Ti4VN4 [I4/m, no. 87] | PET-OMat-S (machine-learned potential) | elastic constant C44 133.3 GPa | Poisson's ratio (Hill average) 0.250 | longitudinal speed of sound in a polycrystal 8.919 km/s | transverse speed of sound in a polycrystal 5.151 km/s | elastic Debye temperature 781.8 K
In7Te10 [R32], at 1.5 GPa | r2SCAN | change in volume -7.197 %